{"compound": "monocation [Zn(NH3)(OH)(H2O)4]⁺ in water solution", "system": "singlet state, octahedral geometry", "method": "B3LYP-D4/C-PCM with 12 explicit outer waters", "mean bond length from Zn to ammonia [Å]": 2.095, "mean bond length from Zn to hydroxide [Å]": 2.017, "mean bond length from Zn to water [Å]": 2.237, "number of hydrogen bonds donated to the outer waters": 9, "number of hydrogen bonds accepted from the outer waters": 4}
{"compound": "intermetallic NiAl", "space_group": "Pm-3m, cubic", "system": "vacancy-assisted Fe migration, occupying the Al lattice site, associated with a missing Al atom", "method": "RPBE on r2SCAN geometries", "remark": "not checked against measurements", "solute-vacancy binding energy (positive if they attract) [eV]": 0.02}
{"compound": "anatase TiO2", "space_group": "I41/amd", "system": "interstitial H, with the pure elements as reservoirs", "method": "rev-vdW-DF2 with HSE06 band edges", "remark": "not checked against measurements", "formation energy with Fermi level in mid gap [eV]": -1.13, "most stable charge with Fermi level in mid gap [e]": 1}
{"compound": "reaction Mo((CH3)3CN)2(N(CH3)2)2* + H* → Mo((CH3)3CN)2(N(CH3)2)* + HN(CH3)2* on Mo(321)", "method": "RPBE//rev-vdW-DF2", "remark": "only an estimate, as no saddle converged", "activation barrier from the separately adsorbed reactants [eV]": 2.23}
{"compound": "the reaction Ni(CH2CHCH2)(Cp)* → Ni(Cp)* + CH2CHCH2* on Si-terminated NiSi2(111)", "method": "rev-vdW-DF2", "remark": "this method missed its lab check; DFT didn't follow the whole path", "activation barrier from the adsorbed reactant [eV]": 0.31, "energy of the transition state relative to the gas-phase reactant [eV]": -1.41}
{"compound": "wurtzite AlN co-doped with Ca (16.7% of cation sites) and Zr (16.7% of cation sites)", "system": "0 GPa, Al32Ca8Zr8N48 quasirandom supercell, single configuration, one polar domain", "method": "LDA", "remark": "the same calculation in r2SCAN+rVV10 missed its lab check", "piezoelectric constant d33 [pm/V]": 19.3, "piezoelectric constant d31 [pm/V]": -7.8, "piezoelectric constant d15 [pm/V]": -4.6, "piezoelectric constant d33,f of a clamped film (along c) [pm/V]": 10.04}
{"compound": "H2* → 2 H* on Al/Ir-terminated IrAl(110)", "method": "harmonic transition-state theory on rev-vdW-DF2", "remark": "this method missed its lab check on barriers; it probably has a faster way to split; the saddle is mainly another motion than the bond's breaking", "log10 of the forward rate constant in s⁻¹ (200 °C)": 10.2, "log10 of the forward rate constant in s⁻¹ (300 °C)": 10.4, "log10 of the forward rate constant in s⁻¹ (400 °C)": 10.5, "log10 of the backward rate constant in s⁻¹ (300 °C, per site at unit coverages)": 2.1, "log10 of the reaction probability per collision from the gas (300 °C)": -1.2}
{"compound": "a-InZnO (In:Zn = 1:1)", "system": "Zn atom (bonded to 4 O; to 5 O without the defect; 2.28 Å from the defect) at interstitial H (charge +1; as a hydroxyl; nearest metals Zn at 2.3 Å, Zn at 2.5 Å, In at 2.6 Å, Zn at 2.9 Å and In at 2.9 Å)", "method": "HSE06 on r2SCAN geometries", "remark": "such values missed their lab check; a learned potential made the glass", "quadrupole coupling C_Q of ⁶⁷Zn [MHz]": -15.9}
{"compound": "ion-pair production in the gas phase (e + NiClBr → NiCl⁺ + Br⁻ + e)", "method": "ωB97M-V//ωB97X-D3(BJ)", "remark": "not checked against measurements", "thermochemical threshold energy at 0 K [eV]": 9.08}
{"compound": "OH⁻ attack on the germanium model cluster GeH2(GeH3)-H in water with cleavage of the Ge–H bond", "system": "direct reaction in 1 M etchant without forming an adduct, 3 extra explicit solvent waters", "method": "ωB97M-V/SMD//B3LYP-D4", "remark": "this method missed its lab check", "Gibbs energy of the reactant complex relative to the separated reactants (25 °C) [kJ/mol]": 29.4, "Gibbs energy of the intermediate relative to the separated reactants (with the bond broken and a new group on the center, 25 °C) [kJ/mol]": 114.3, "Gibbs energy of the second transition state relative to the separated reactants (H transfer, 25 °C) [kJ/mol]": 122.0, "Gibbs energy of the product complex relative to the separated reactants (25 °C) [kJ/mol]": 18.1}
{"compound": "hydroxylated α-Al2O3(0001), with 15.3 bridging OH per nm²", "system": "surface O atom (bonded to H and 2 Al, and to In of the adsorbate; donating 2 H bonds to O; 0.1 Å above the adsorbate-free surface's top heavy atom) beside intact adsorbed InMe3, coverage 0.73 per nm²", "method": "r2SCAN on r2SCAN+rVV10 geometries", "Bader charge of O (ground state) [e]": -1.49, "Bader charge of O (with the core hole, counting its charge) [e]": -0.92}
{"compound": "the gas-phase reaction HfCp2Cl2 + Si(OH)(NH2)3 → Hf(OSi(NH2)3)CpCl2 + CpH", "system": "second reactant: a molecular model of a silanol on nitride; surface modeled: silicon nitride", "method": "transition-state theory with Eckart tunneling on PBE0-D3(BJ)//ωB97X-D3(BJ)", "remark": "not checked against measurements; another of the model's groups binds in the highest saddle, which may lie too low", "log10 of the rate constant in cm³ molecule⁻¹ s⁻¹ (100 °C, high-pressure limit)": -21.3, "log10 of the rate constant in cm³ molecule⁻¹ s⁻¹ (200 °C, high-pressure limit)": -20.5, "log10 of the rate constant in cm³ molecule⁻¹ s⁻¹ (300 °C, high-pressure limit)": -19.9, "log10 of the rate constant in cm³ molecule⁻¹ s⁻¹ (400 °C, high-pressure limit)": -19.5}
{"compound": "bare TiN(100)", "system": "ordered monolayer of the thiol C11H24S (R-SH → RS* + ½ H2, R = undecyl), 4.48 molecules per nm², 2 per cell", "method": "optB88-vdW on rev-vdW-DF2 geometries", "remark": "not checked against measurements", "reaction energy per molecule (from the uncoated surface and the gas, negative if favourable) [eV]": -2.51}
{"compound": "monolayer MoS2, after replacing 8.6 S per nm² by O", "system": "reaction S(surface) + 1/2 O2(g) → O(surface) + 1/2 S2(g), 1.40 nm² cell", "method": "RPBE//r2SCAN+rVV10", "remark": "not checked against measurements", "mean reaction energy (from zero up to this coverage) [eV]": -0.49}
{"compound": "free-standing (100) film of 8 cation layers cut from body-centred tetragonal (P42/mnm) GaN", "system": "pristine surface, indexed using lattice parameters 5.5, 5.5 and 3.2 Å", "method": "r2SCAN+rVV10", "remark": "not checked against measurements", "mean bond length in cation layer 1 (counted from the surface, mean of both faces) [Å]": 1.896, "mean bond length in cation layer 2 (counted from the surface, mean of both faces) [Å]": 1.941, "mean bond length in cation layer 3 (counted from the surface, mean of both faces) [Å]": 1.945, "mean bond length in cation layer 4 (counted from the surface, mean of both faces) [Å]": 1.945}
{"compound": "InGaZnO4 quenched into the amorphous state at 3 K ps⁻¹", "system": "O atom (bonded to 2 In and 1 Ga; 2.60 Å from the defect) at an O vacancy holding two H (charge 0; as two H on metals; the missing O was bonded to 3 In and 1 Zn; nearest metals Zn at 1.9 Å, In at 2.2 Å, In at 2.2 Å, In at 2.3 Å and Ga at 3.1 Å)", "method": "r²SCAN", "remark": "such values missed their lab check; a learned potential made the glass", "quadrupole coupling C_Q of ¹⁷O [MHz]": 4.97, "field-gradient asymmetry η": 0.46}
{"compound": "intermetallic PtAl2", "space_group": "Fm-3m, cubic", "system": "nitrogen trapped by the platinum vacancy, N coordinated by 4 Al, vacancy formation energy included, N referenced to N2 gas and removed Pt to elemental Pt", "method": "r2SCAN+rVV10 on rescaled r2SCAN geometries", "remark": "not checked against measurements", "solution energy (without zero-point energy) [eV]": 2.22, "solution energy (with zero-point energy from r2SCAN) [eV]": 2.22}
{"compound": "bond-breaking step that turns adsorbed CH3CH2CH2CH into adsorbed CH3CH2CH2C plus hydrogen adatom on Co/Si-terminated CoSi(100)", "method": "optB88-vdW//rev-vdW-DF2", "remark": "not checked against measurements", "reaction energy (each species adsorbed separately) [eV]": 0.20}
{"compound": "gas-phase ion-pair formation e⁻ + Sb(vinyl)Cl2 → Sb(vinyl)Cl⁺ + Cl⁻ + e⁻", "method": "PBE0-D3(BJ)//ωB97X-D3(BJ)", "remark": "not checked against measurements", "thermochemical threshold energy at 0 K [eV]": 7.59}
{"compound": "antipolar orthorhombic (Pbca) Hf0.5Zr0.5O2 doped with 6.25 cat.% Y, charge-compensated by oxygen vacancies on 1.56% of the O sites", "system": "in-plane lattice fixed to the polar phase's (111) plane at -2% biaxial strain, most stable orientation of this phase, one Hf15Zr15Y2O63 special quasirandom structure", "method": "r2SCAN+rVV10", "remark": "not checked against measurements", "energy relative to the polar Pca21 film [meV per formula unit]": -13.4}
{"compound": "α-cristobalite SiO2(101) surface with 4.9 single silanols/nm²", "system": "etch step (*O)2SnF2 + H2O(g) → (*O)SnF2(OH) + *OH (H2O breaking the Sn-O back bond; once the site has reacted with 1 HF; Sn in place of the reacting Si atom; the site also has a dative bond to *OH), A_cell = 1.63 nm²", "method": "r2SCAN+rVV10", "remark": "the saddle covers only part of the step; charges from the smooth valence density", "total Bader charge of the atoms that came from the gas (at the transition state) [e]": 0.06}
{"compound": "Cl atom adsorbed on the Co(0001) surface", "method": "detailed balance with unit sticking on rev-vdW-DF2", "remark": "this method missed its lab check on binding energies", "log10 of the desorption rate constant in s⁻¹ (200 °C)": -25.5, "log10 of the desorption rate constant in s⁻¹ (300 °C)": -18.5, "log10 of the desorption rate constant in s⁻¹ (400 °C)": -13.7}
{"compound": "gaseous BMe3(AsH3)⁺", "system": "doublet, cation of: (arsine)trimethylboron", "method": "ωB97X-D3(BJ)", "shortest B-C distance (center to ligand) [Å]": 1.568, "longest B-C distance (center to ligand) [Å]": 2.073, "B-As distance [Å]": 2.107, "smallest As-B-C angle [degrees]": 98, "largest As-B-C angle [degrees]": 112, "smallest C-B-C angle [degrees]": 102}
{"compound": "gas-phase reaction [AlMe2(OEt)]2 → 2 AlMe2(OEt)", "method": "ωB97M-V//PBE0-D3(BJ)", "remark": "not checked against measurements", "dissociation enthalpy at 298 K [kJ/mol]": 249.3, "Gibbs energy of reaction at 298 K and 1 bar [kJ/mol]": 181, "Gibbs energy of reaction at 500 K and 1 bar [kJ/mol]": 134, "Gibbs energy of reaction at 700 K and 1 bar [kJ/mol]": 90}
{"compound": "hydroxylated rutile-phase SnO2(110) bearing 4.7 terminal and 4.7 bridging OH groups per nm²", "system": "reaction O-H* + O-InMe2* → (O)2InMe* + CH4 (later ligand exchange; following O-H* + InMe3 → O-InMe2* + CH4; the grafted In is bonded to one O and one OH of the surface), in-plane supercell area 1.29 nm²", "method": "r2SCAN+rVV10", "remark": "sensitive to the slab's thickness", "Bader charge of the reacting O atom at the transition state [e]": -1.28, "Bader charge of the reacting H atom at the transition state [e]": 0.49, "Bader charge of the reacting In atom at the transition state [e]": 1.66, "Bader charge of the reacting C atom at the transition state [e]": -0.43}
{"compound": "amorphous In-Ga-Zn oxide (In:Ga:Zn = 4:2:3)", "system": "Zn atom (bonded to 4 O; 2.47 Å from the defect) at interstitial H (charge -1; as a hydroxyl; nearest metals Zn at 2.5 Å, Zn at 2.5 Å, In at 2.6 Å, In at 2.9 Å and In at 3.0 Å)", "method": "r²SCAN", "remark": "not checked against measurements; a learned potential made the glass; it may ionize in a larger cell; metals trap two of the electrons, and in HSE06 such forms are almost never as stable as charge +1; without the cell's charged background, about 0.2 eV higher per unit of positive charge; with the core hole its sign may differ", "initial-state Zn 1s binding-energy shift (relative to its element's mean in the defect-free film) [eV]": 0.16, "initial-state Zn 1s binding-energy shift (relative to the same atom without the defect) [eV]": 0.40}
{"compound": "SiBr2Cl_ads → SiBr2_ads + Cl_ads on silicon-terminated tetragonal WSi2(112)", "method": "harmonic transition-state theory on rev-vdW-DF2", "remark": "this method missed its lab check on barriers", "log10 of the forward rate constant in s⁻¹ (200 °C)": 10.5, "log10 of the forward rate constant in s⁻¹ (300 °C)": 10.9, "log10 of the forward rate constant in s⁻¹ (400 °C)": 11.1, "log10 of the backward rate constant in s⁻¹ (300 °C, per site at unit coverages)": 6.7}
{"compound": "free-standing rutile (P42/mnm) GeO2(101) slab with 6 cation layers", "system": "2×1 supercell, 2 HCl adsorbed on each surface per 46 Å² cell", "method": "one-shot HSE06 on r2SCAN+rVV10 orbitals and geometries", "remark": "this method missed its lab check; sensitive to the arrangement of H; the k-mesh can miss a band edge", "ionisation energy (from the bulk band edge, mean of both faces) [eV]": 8.93}
{"compound": "amorphous HfO2 with 6.7×10¹⁴ OH/cm²", "system": "reaction Ru(tmm)(CO)3 → Ru(tmm)(CO)2* + CO (Ru(tmm)(CO)3 = tricarbonyl(trimethylenemethane)ruthenium) at a full inhibitor layer of butylphosphonic acid (bound by BuPO3H2 + OH* → PC4H10O3* + H2O; 3.3 per nm²), less one molecule per cell,, at a gas pressure of 10 Pa, in a 1.19 nm² simulation cell", "method": "transition-state theory on ωB97M-V//r2SCAN+rVV10", "remark": "not checked against measurements; an unconfirmed saddle; one patch of a glass that a learned potential made; with estimated vibrations", "log10 of the net rate per site in s⁻¹, ignoring competing reactions (150 °C)": -15.9, "log10 of the net rate per site in s⁻¹, ignoring competing reactions (250 °C)": -12.9, "log10 of the net rate per site in s⁻¹, ignoring competing reactions (350 °C)": -10.9}
{"compound": "SiCl(CH3)3* on Ir(111)", "method": "optB88-vdW//rev-vdW-DF2", "remark": "the same calculation in rev-vdW-DF2 missed its lab check", "adsorption energy (negative if bound) [eV]": -0.71, "formation energy (against CH4(g), SiH4(g), HCl(g) and H2(g)) [eV]": -1.09}
{"compound": "lead platinum oxide (PbPt2O4)", "space_group": "P-1, triclinic", "system": "r2SCAN-relaxed structure, a < b < c", "method": "r²SCAN", "product ρλ of resistivity and mean free path (constant mean free path, from the conductivity's mean over directions) [×10⁻¹⁶ Ω m²]": 28.5}
{"compound": "breakup of the free negative ion InHF⁻ into InF⁻ and H fragments", "method": "ωB97M-V//ωB97X-D3(BJ)", "remark": "not checked against measurements", "dissociation energy at 0 K [eV]": 2.52}